DFT results

According to DFT-HSE06, P$_{S}$ (site 2 of 2) in potassium hydrosulfide (KHS) [Pmc2$_1$] (site fraction 1/8) (remark: doubtful: differences from other cells or methods may come from unequal k-meshes, smearings or other settings) has a maximum spin magnetic moment on a single atom of 0.088 μ_B.

According to DFT-PBEsol, N$_{O}$ (next to 1 As and 3 H) in NaH$_4$AsO$_5$ [P2$_1$/m] (with 5% nitrogen) (remark: doubtful: the cells may differ in a second way, such as a distortion that only some of them made, so their differences needn't come from the stated change) has a maximum spin magnetic moment on a single atom of 0.208 μ_B.

According to DFT-HSE06, the (010) face of manganese gallate (MnGa$_2$O$_4$) [C2/m] (6.0 Å thin film) (remark: not the ground state) has a maximum spin magnetic moment on a single atom of 4.373 μ_B.

According to HSE03, a nanosheet of VSn$_3$SSe$_7$ [Cm] (layer number N = 1) has a maximum spin magnetic moment on a single atom of 1.408 μ_B.

At the HISS level, RhAgP$_2$O$_8$ [P$\bar{1}$] shows a maximum spin magnetic moment on a single atom of 0.660 μ_B.

According to r²SCAN+rVV10, Tl substituting for In in In2CuMnS4 [I-42m] (1 in 8) has a maximum spin magnetic moment on a single atom of 4.239 μ_B.

At the DFT-r2SCAN level, a neutral I vacancy (site 1 of 2) in Sc7NiI12 [R-3] (40-atom cell) shows a maximum spin magnetic moment on a single atom of 0.703 μ_B.

At the HISS level, the (11$\bar{2}$0) face of CsInVCl$_6$ [P312] (6.5 Å thin film) (remark: not the ground state) shows a maximum spin magnetic moment on a single atom of 2.559 μ_B.